crystal & space group & system & functional & density of states N(E) averaged over approximately E$_F$ ± 0.4 eV [states/eV per atom] \\
\hline
Hf2NbSnS8 & P2/m & -1% uniaxial strain along [001] & optB88-vdW & 0.280 \\